crystal; space group; case; functional; substitution energy [eV]
triclinic Bi1 O4 Pd2; P-1, #2; substitutional Sn on the Bi site (Sn_Bi), 1 in 4; SevenNet-l3i5 (machine-learned potential); 0.03